| compound | space group | case | functional | result |
|---|---|---|---|---|
| Sc5In7Sn8 | I4/m | - | r²SCAN | energy of formation -0.32 eV per atom |
| Y2Ni4Ga3 | Cmce | - | r²SCAN | shear modulus 43 GPa; Young's modulus 115 GPa |
| Sr2CdS3 | P-3m1 | (01-13) facet | r2SCAN+rVV10 | surface energy 0.61 J/m² |
| CaPbAlTaO6 | R3 | - | HSE06 | calculated least direct gap 4.74 eV; calculated band gap with spin-orbit coupling 4.18 eV |
| RbV4O10 | Immm | - | r²SCAN | volume 20.8 Å³ per atom |
| Zr2C | P-3m1 | (0001) surface | r²SCAN | surface energy 1.35 J/m² |
| Li2Sn2Te3 | P-3m1 | - | r²SCAN | electronic permittivity by r2SCAN 15.07 |
| SmZr2N3 | P-3m1 | (10-12) facet | r²SCAN | work function 1.88 eV |